Simulation summary

With harmonic transition-state theory on optB88-vdW//rev-vdW-DF2, we obtain for dissociation of adsorbed CH3Cl into CH3* and Cl* on Al-terminated Al3Ta(110) (remark: the same calculation in rev-vdW-DF2 missed its lab check on barriers) a log10 k_f(200 °C) in s⁻¹ of 7.2, a log10 k_f(300 °C) in s⁻¹ of 8.1, a log10 k_f(400 °C) in s⁻¹ of 8.8, a log10 of the backward rate constant in site⁻¹ s⁻¹ at 300 °C and unit coverages of -8.5 and a log10 of the fraction of gas-phase collisions with the surface that lead to reaction at 300 °C of -3.4.
Calculations on the reaction SiH2Cl2 → SiH2Cl* + Cl* on a-Al2O3 with an OH site density of 7.2 sites/nm² (1.11 nm² cell) with rev-vdW-DF2//r2SCAN+rVV10 (remark: r2SCAN+rVV10 missed its lab check on barriers; includes a surface proton's move; one patch of a glass that a learned potential made; other bonds change too; the slab has a lower form) yield an activation barrier from the adsorbed state of 0.53 eV.
Calculations on the gas-phase ion-pair formation e⁻ + Sb2 → Sb⁺ + Sb⁻ + e⁻ (parent molecule: diantimony) with r2SCAN-D4//ωB97X-D3(BJ) (remark: not checked against measurements; an atom's spin-orbit lowering may be too small) yield a thermodynamic threshold energy at 0 K of 10.52 eV.
Calculations on a Ga atom (bonded to 5 O; 3.96 Å from the defect) at interstitial H (charge +1; as a hydroxyl; nearest metals Ga at 2.3 Å, Ga at 2.4 Å, Ga at 2.4 Å, Ga at 2.8 Å and Ga at 3.0 Å) in glassy Ga2O3 with r2SCAN meta-GGA (remark: not checked against measurements; a learned potential made the glass; without the cell's charged background, about 0.2 eV higher per unit of positive charge; with the core hole its sign may differ) yield an initial-state Ga 1s core-level shift (CLS) from the mean Ga binding energy in the defect-free film of -0.02 eV and a ΔE_B(Ga 1s, initial state) with respect to the same site in the defect-free cell of 0.08 eV.
With r2SCAN+rVV10, we obtain for the band of the Ta-O stretch of OH bonded to Ta (mixed with the bend of OH bonded to Ta; the lower in wavenumber of 2 such; one mode per cell) on amorphous Ta2O5 with 4.7 OH per nm² (1.3 nm² cell) (remark: such values missed their lab check in r2SCAN+rVV10; one small patch, and a learned potential made the glass; less sure, as it couples to atoms that were held) a wave number (harmonic) of 576 cm⁻¹ and an ω_harm (D in place of H) of 571 cm⁻¹.
Calculations on an In atom (neighbours O at 2.05, 2.09, 2.18, 2.21 and 2.30 Å; nearest metal In at 3.32 Å; 5.6 Å from the defect) at an O vacancy (charge +1; the missing O was bonded to 2 In and 1 Zn; nearest metals In at 2.0 Å, In at 2.1 Å, Zn at 2.1 Å, Ga at 2.9 Å and Zn at 3.4 Å) in a-InGaZnO4 model prepared by cooling at 3 K/ps with HSE06 on r2SCAN geometries (remark: not checked against measurements; a learned potential made the glass; this method's Ga and In couplings were 30 to 70% too small in two measured radicals; the isotropic part lacks core polarization; this form is never the stable one in HSE06) yield an a_iso(¹¹⁵In) of 132 MHz, a principal value of A(¹¹⁵In) with the smallest magnitude of 128 MHz, a ¹¹⁵In hyperfine coupling tensor principal component (intermediate in magnitude) of 129 MHz and a ¹¹⁵In hyperfine coupling tensor principal component (largest in magnitude) of 138 MHz.
With r2SCAN meta-GGA, we obtain for a Zn atom (neighbours O at 1.91, 1.95 and 2.00 Å; nearest metal Zn at 2.77 Å; 1.84 Å from the defect) at an O vacancy (charge +1; the missing O was bonded to 4 Zn; nearest metals Zn at 1.8 Å, Zn at 2.0 Å, Zn at 2.1 Å, Ga at 2.9 Å and Zn at 3.0 Å) in amorphous Ga-Zn oxide (Ga:Zn = 1:2) (remark: a learned potential made the glass; this form is never the stable one in HSE06) a site-projected s spin magnetisation (PAW sphere) of 0.030 electrons, a p-electron spin moment of the atom within its PAW sphere of 0.040 electrons and a n_d↑ − n_d↓ in the atom's PAW sphere of 0.011 electrons.
Calculations on C_In at the (0001) I1 stacking fault in indium nitride (InN) in P63mc, No. 186 (charge +1) with HSE06 on r2SCAN geometries (remark: not checked against measurements) yield a dopant segregation energy at the site closest to the fault plane, taken from the side of the polar fault with the lower dopant energy, negative values meaning segregation is favored of 0.223 eV and a dopant segregation energy at the most favorable site near the fault, taken from the side of the polar fault with the lower dopant energy, negative values meaning segregation is favored of -0.006 eV.
With DFT (PBEsol), we obtain for Mn replacing Ga in gallium nitride (GaN) (charge -1, 5 unpaired electrons) a radial distance R of the 4 nearest N atoms from Mn of 2.04 Å and a Mn–N bond-stretching force constant (4 nearest N neighbours) of 6.3 eV/Å².
Calculations on thallium palladium selenide (Tl2PdSe2) in Pbam, No. 55 (r2SCAN structure, axes c < a < b) with r2SCAN + Boltzmann transport with a constant mean free path (remark: this method missed its lab check; without dispersion, so weakly bound layers or chains may lie too far apart; its Fermi surface is small, so slight doping could change this greatly; it has a gap, or nearly one, in some functional, so may be no metal; so anisotropic that a polycrystal's value can lie far from the mean) yield a weak-field ordinary Hall coefficient at 295 K with the magnetic field along the a axis of -273 ×10⁻¹⁰ m³/C, a weak-field ordinary Hall coefficient at 295 K with the magnetic field along the b axis of -1530 ×10⁻¹⁰ m³/C, a weak-field ordinary Hall constant at 295 K for a c-axis field (positive if hole-like) of -215 ×10⁻¹⁰ m³/C and an orientationally averaged weak-field ordinary Hall coefficient at 295 K of -672 ×10⁻¹⁰ m³/C.
Calculations on Al/Pd-terminated B20 PdAl(100) with a flat, clean surface (cut with its top layer 0.96 Å above the next (Al/Pd) layer, primitive surface cell) with r2SCAN meta-GGA yield a relative change of the spacing between the first and second atomic layers on relaxation of -21.0 %.
With rev-vdW-DF2, we obtain for adsorbed SiIN(C(CH3)(NCH3))(CH3) on the Ni/Si-terminated (111) surface of NiSi an intramolecular Si–I bond length of the adsorbed species of 2.63 Å.